{"formula": "TaN(001)/amorphous HfO₂/TaN(001) with an excess of 4.8 O atoms nm⁻²", "case": "Ta atom (bonded to 5 N at 1.98 to 2.40 Å and 1 O at 2.23 Å; 2.0 Å from the defect's centre; in the electrode's outer plane) at an O vacancy (2.0 Å into the amorphous HfO2 from the electrode's outer plane) in a stack", "xc": "r²SCAN ΔSCF", "remark": "atoms' shifts narrowly missed their lab check; one small model of the interface; the stack has a lower, rebuilt form; includes a wider rearrangement of the stack; atoms move off their sites; a lower structure may be missing", "core-level Ta 4f binding-energy shift (relative to the same atom without the defect) [eV]": 0.04}
{"formula": "ZnO", "sg": "P6₃mc", "case": "I1 stacking fault on (0001), 3% compressive strain normal to the plane, including the work done against the constant normal stress, periodic repeat of 48 Å", "xc": "r2SCAN", "remark": "not checked against measurements", "calculated band gap narrowing [eV]": 0.033, "valence band edge relative to the perfect crystal's [eV]": 0.019, "conduction band edge relative to the perfect crystal's [eV]": -0.014}
{"formula": "Sb adatom on free-standing single-layer hexagonal BN with a four-atom vacancy (one N plus its three nearest neighbours) and 6 O-substituted rim atoms", "xc": "HSE06+rVV10 on r²SCAN+rVV10 geometries", "remark": "the same calculation in r2SCAN+rVV10 missed its lab check", "binding energy (at its deepest site, against the free atom, positive if bound) [eV]": 0.21, "energy relative to the free atom (at the transition state for passing through) [eV]": 2.19, "energy relative to an adatom on the pristine sheet (at its deepest site) [eV]": -0.04, "energy relative to an adatom on the pristine sheet (at the transition state for passing through) [eV]": 2.37}
{"formula": "gaseous Ru(CO)4(thf)", "case": "name: tetracarbonyl(tetrahydrofuran)ruthenium", "xc": "binary-encounter-Bethe (BEB) theory on Hartree-Fock orbitals with an ωB97M-V threshold", "remark": "not checked against measurements; Hartree-Fock's electronic state may differ from DFT's", "total electron-impact ionization cross section at 8 eV [Å²]": 0.0887, "total electron-impact ionization cross section at 10 eV [Å²]": 0.686, "total electron-impact ionization cross section at 12 eV [Å²]": 1.44, "total electron-impact ionization cross section at 15 eV [Å²]": 2.89, "total electron-impact ionization cross section at 20 eV [Å²]": 6.93, "total electron-impact ionization cross section at 30 eV [Å²]": 15.1}
{"formula": "wurtzite GaN with Sc on 50% of the cation sites", "case": "(0001) film at +2% biaxial strain, one quasi-random Ga24Sc24N48 cell", "xc": "PBEsol", "remark": "not checked against measurements", "electromechanical coupling kt² [%]": 41.4}
{"formula": "hexagonal CuS", "case": "r2SCAN-optimized geometry", "xc": "HSE06", "product ρλ of resistivity and mean free path (constant mean free path, along a) [×10⁻¹⁶ Ω m²]": 15.6, "product ρλ of resistivity and mean free path (constant mean free path, along c) [×10⁻¹⁶ Ω m²]": 119, "product ρλ of resistivity and mean free path (constant mean free path, from the conductivity's mean over directions) [×10⁻¹⁶ Ω m²]": 22.0}
{"formula": "cubic diamond (C)", "case": "Sc_C, defects of charge +1, ignoring scattering from mobile carriers", "xc": "r²SCAN + T-matrix and Boltzmann transport", "remark": "this method missed its lab check on dopants that give free carriers; rough, as its electronic state depends on the k-points", "threshold defect concentration (lowering the lattice thermal conductivity at 300 K by 10%) [cm⁻³]": 1.2e+18, "threshold defect concentration (lowering the lattice thermal conductivity at 300 K by 50%) [cm⁻³]": 1.6e+19}
{"formula": "amorphous Al₂O₃ with 7.2 OH per 100 Å² of surface", "case": "reaction O-H* + PH3 → O-PH2* + H2, 1.11 nm² supercell", "xc": "ωB97M-V//r²SCAN+rVV10", "remark": "r2SCAN+rVV10 missed its lab check on barriers; includes a surface proton's move; one patch of a glass that a learned potential made; other bonds change too; the slab has a lower form", "activation barrier (from the adsorbed state) [eV]": 2.53}
{"formula": "Al₃Sc", "sg": "Pm3̄m", "case": "Cl_Sc", "xc": "r2SCAN", "remark": "not checked against measurements", "formation energy relative to that of Cl's most stable site (extreme Al-rich limit, where a native defect costs no energy) [eV]": 0.00, "formation energy relative to that of Cl's most stable site (extreme Sc-rich limit, where a native defect costs no energy) [eV]": 2.69, "formation energy relative to that of Cl's most stable site (chemical potentials midway between their two extremes) [eV]": 0.96}
{"formula": "BCl₃/β-Si₃N₄(0001) with 6.0 NH₂ and 6.0 NH per nm²", "case": "0.67 intact molecules per nm²", "xc": "RPA@PBEsol//r²SCAN+rVV10", "remark": "not checked against measurements", "adsorption energy (negative if bound) [eV]": -1.51}
{"formula": "4H-SiC", "sg": "P63mc", "case": "Mo on C's site, on the 2b site with 4 Si neighbours at a mean 1.88 Å", "xc": "r2SCAN", "Bader charge of the Mo atom (defect charge +3) [e]": 0.29, "Bader charge of the Mo atom (defect charge +2) [e]": 0.03, "Bader charge of the Mo atom (defect charge +1) [e]": -0.18, "Bader charge of the Mo atom (defect charge 0) [e]": -0.54, "Bader charge of the Mo atom (defect charge -1) [e]": -0.35}
{"formula": "a-In–Ga–Zn–O with cation ratio In:Ga:Zn = 2:1:2", "case": "O atom (bonded to 3 In and 1 Ga; 2.80 Å from the defect) at interstitial H (charge -1; as a hydroxyl; nearest metals Ga at 2.3 Å, In at 2.4 Å, In at 2.6 Å, Zn at 2.7 Å and In at 2.9 Å)", "xc": "HSE06 on r²SCAN geometries", "remark": "such values missed their lab check; a learned potential made the glass; metals trap two of the electrons, and in HSE06 such forms are almost never as stable as charge +1", "quadrupole coupling C_Q of ¹⁷O [MHz]": -2.76}
{"formula": "Ir(111)-(2×2) with 0.25 ML of O in fcc sites", "case": "surface Ir atom (bonded to 9 Ir, and to C of the adsorbate; 1.0 Å below the adsorbate-free surface's top heavy atom) beside intact adsorbed dicobalt hexacarbonyl tert-butylacetylene, coverage 0.98 × 10¹⁴ cm⁻²", "xc": "r²SCAN on r²SCAN+rVV10 geometries", "remark": "at best metastable, as a reacted form is lower", "Bader charge of Ir (ground state) [e]": 0.10, "Bader charge of Ir (with the core hole, counting its charge) [e]": -0.07}
{"formula": "the gas-phase dissociation B(SiCl3)Cl2⁺ → BCl2 + SiCl3⁺", "xc": "ωB97M-V//ωB97X-D3(BJ)", "remark": "not checked against measurements", "dissociation energy at 0 K [eV]": 1.65}
{"formula": "gaseous tBuCl", "case": "name: tert-butyl chloride", "xc": "r²SCAN-D4//ωB97X-D3(BJ)", "remark": "this method's mean absolute error is over its lab check's limit", "vertical ionization energy [eV]": 10.34}
{"formula": "Al(CH₃CH(CH₂)CH₃)Cl* → Al(CH₃CH(CH₂)CH₃)* + Cl* on Al-terminated RuAl(100)", "xc": "harmonic transition-state theory on r²SCAN+rVV10//rev-vdW-DF2", "remark": "the same calculation in rev-vdW-DF2 missed its lab check on barriers", "log10 of the forward rate constant in s⁻¹ (200 °C)": 5.6, "log10 of the forward rate constant in s⁻¹ (300 °C)": 6.9, "log10 of the forward rate constant in s⁻¹ (400 °C)": 7.8, "log10 of the backward rate constant in s⁻¹ (300 °C, per site at unit coverages)": 12.0}
{"formula": "Si", "sg": "Fd3̄m", "case": "slip by 1/6[11-2] on (111), glide-set plane, n-type with a carrier density of 2×10²⁰ cm^-3", "xc": "LDA on r²SCAN geometries", "remark": "not checked against measurements", "unstable stacking fault energy (relaxed only along the normal) [mJ/m²]": 1792, "fault energy after the whole slip (relaxed only along the normal) [mJ/m²]": 37.8}
{"formula": "HfO₂", "sg": "Pca2₁", "case": "diffusion of interstitial B, path: the lowest for long-range travel along one line, charge -1", "xc": "HSE06", "remark": "a rival form or path lies close; not checked against measurements", "migration volume (positive if pressure raises the barrier) [Å³]": 4.5, "slope of the migration barrier with tensile biaxial strain in the (001) plane [meV/%]": -27, "slope of the migration barrier with tensile strain under uniaxial stress along [100] [meV/%]": -17}
{"formula": "a-In-Ga-Zn-O (In:Ga:Zn = 1:4:1) containing an F_i defect", "case": "fluoride site in the -1 state, F–cation distances 1.90 Å (Ga) and 2.01 Å (Zn), EF at the CB edge, ref. ½F₂", "xc": "HSE06 (relaxed in HSE06)", "remark": "a learned potential made the glass; not checked against measurements; one site in one model", "formation energy (charge -1) [eV]": -3.30}
{"formula": "low-density amorphous structure of InGaZnO₄ at 4.75 grams per cubic centimetre", "case": "O atom (bonded to 2 In and 2 Zn at 1.96 to 2.32 Å), defect-free, melt-quenched sample 3", "xc": "r²SCAN with semicore states", "remark": "such values missed their lab check; a learned potential made the glass", "quadrupole coupling C_Q of ¹⁷O [MHz]": 2.29}
{"formula": "IrSi", "sg": "Pnma", "case": "randomly placed Ir vacancies, 6% of Ir sites, equivalent to 3.0 per 100 total lattice sites, no thermal vibrations, isotropic average", "xc": "r²SCAN + Kubo-Greenwood on PBEsol geometries", "remark": "not checked against measurements; part may come from the host's own distortion", "residual resistivity [μΩ cm]": 132, "residual resistivity per defect concentration [μΩ cm per % of sites]": 44}
{"formula": "SiBrCH₃* dissociation to CH₃* and SiBr* on the silicon-terminated (021) surface of C49-phase TiSi₂ (a < c < b setting)", "xc": "harmonic transition-state theory on r²SCAN+rVV10//rev-vdW-DF2", "remark": "the same calculation in rev-vdW-DF2 missed its lab check on barriers", "log10 of the forward rate constant in s⁻¹ (200 °C)": -0.9, "log10 of the forward rate constant in s⁻¹ (300 °C)": 1.5, "log10 of the forward rate constant in s⁻¹ (400 °C)": 3.2, "log10 of the backward rate constant in s⁻¹ (300 °C, per site at unit coverages)": -2.8}
{"formula": "TiN", "sg": "Fm3̄m", "case": "(110)[11̄0] shear at a constant hydrostatic pressure of 4 GPa, other stress components relaxed, stress and strain relative to the hydrostatic state", "xc": "r2SCAN", "remark": "past the first instability in r2SCAN", "stiffness of the softest long-wavelength acoustic wave (at 14% shear strain) [GPa]": 93.0, "stiffness of the softest long-wavelength acoustic wave (at 17.5% shear strain) [GPa]": 45.5}
{"formula": "aqueous cleavage of the Si-C bond of Si(OH)3-CH2Cl (a cluster model of a low-k film, as made or after a plasma) by water", "case": "3 additional explicit water molecules, pure water, associative pathway, not the lowest one found", "xc": "r²SCAN-D4/SMD//B3LYP-D4", "remark": "this method missed its lab check", "Gibbs energy barrier at 25 °C (largest rise from the reactants or any minimum reached first) [kJ/mol]": 157.8}
{"formula": "a-In–Ga–Zn–O with cation ratio In:Ga:Zn = 3:1:1", "case": "In atom (bonded to 5 O at 2.08 to 2.21 Å), defect-free, melt-quenched sample 1", "xc": "r²SCAN with semicore states", "remark": "such values missed their lab check, which had only other elements; a learned potential made the glass", "quadrupole coupling C_Q of ¹¹⁵In [MHz]": 180}
{"formula": "single Ni-for-Al substitution in the surface plane of CoAl(110) with mixed Al/Co termination", "xc": "r²SCAN+rVV10 on rescaled rev-vdW-DF2 geometries", "remark": "the same calculation in rev-vdW-DF2 missed its lab check on pure metals; the slab may have a lower magnetic state", "substitution energy (Ni taken from ferromagnetic solid Ni, Al returned to solid Al) [eV]": 2.03, "segregation energy (from the like site 4.1 Å deep, negative if this site is favored) [eV]": -0.05}
{"formula": "gas-phase reaction Zn(N(CH3)2)(C2H5) → Zn(N(CH3)2) + C2H5", "xc": "a collision-limit estimate on PBE0-D3(BJ) with Lindemann falloff", "remark": "not checked against measurements", "log10 of an upper bound on the rate constant in s⁻¹ (300 °C, in 100 Pa of N2)": -6.0}
{"formula": "bare Cu(111)", "case": "ordered monolayer of the alkyne C10H18 (R-C≡CH → RCC* + ½ H2, R = octyl), 3.64 molecules per nm², 1 per cell", "xc": "rev-vdW-DF2", "number of gauche bonds in the tails [per cell]": 0, "mean number of bonds to the surface [per molecule]": 4, "mean bond length from the molecule's C to the surface's Cu [Å]": 2.13}
{"formula": "amorphous gallium zinc oxide with an atomic Ga:Zn ratio of 1:1", "case": "Ga atom (neighbours O at 1.83, 1.83 and 1.84 Å; H at 1.63 Å; nearest metal Ga at 2.79 Å; 1.63 Å from the defect) at an O vacancy holding one H (charge +1; as H on metal; the missing O was bonded to 2 Ga and 2 Zn; nearest metals Ga at 1.8 Å, Zn at 2.0 Å, Ga at 2.5 Å, Zn at 2.7 Å and Zn at 2.9 Å)", "xc": "LAK on r²SCAN geometries", "remark": "such values missed their lab check; a learned potential made the glass", "quadrupole coupling C_Q of ⁷¹Ga [MHz]": -16.4, "field-gradient asymmetry η": 0.44}
{"formula": "(2×1)-reconstructed Si₀.₅Ge₀.₅(100) surface with each dimer atom capped by a single hydrogen atom", "case": "reaction Si-H* + Hf(NEtMe)4 → Si-Hf(NEtMe)3* + HNEtMe (ligand exchange on a hydrogen-ended surface), 1.22 nm² surface cell", "xc": "RPBE//r²SCAN+rVV10", "remark": "not checked against measurements; one random arrangement of the alloy", "adsorption energy before reaction (negative if bound) [eV]": 0.59, "reaction energy (from the separated reactants to the separated products) [eV]": 0.70, "reaction energy (from the separated reactants to the separated products, at the best site found) [eV]": 0.53, "reaction energy (from the separated reactants to the adsorbed products, before desorption) [eV]": 1.68, "desorption energy of the gaseous product [eV]": -0.97}
{"formula": "clean β-Ga₂O₃(010)", "case": "reaction Ga* + 3 Hhfac(g) → Ga vacancy holding 3 H + Ga(hfac)3(g) at a top Ga atom (originally bonded to 3 O), 1.37 nm² surface cell", "xc": "rev-vdW-DF2//r²SCAN+rVV10", "remark": "r2SCAN+rVV10 missed its lab check on which materials etch; the surface is metastable, as it has a lower form", "overall reaction energy per atom removed [eV]": -3.80}
{"formula": "amorphous In-Ga-Zn oxide (In:Ga:Zn = 1:3:6)", "case": "O atom (bonded to 1 Ga and 3 Zn; 2.80 Å from the defect) at interstitial H (charge -1; as H on metal; nearest metals Ga at 1.6 Å, Zn at 2.1 Å, In at 2.7 Å, Zn at 3.2 Å and Ga at 3.3 Å)", "xc": "HSE06 on r²SCAN geometries", "remark": "such values missed their lab check; a learned potential made the glass; usually not the lowest form at this charge; includes a lasting rearrangement of the glass", "quadrupole coupling C_Q of ¹⁷O [MHz]": 2.63}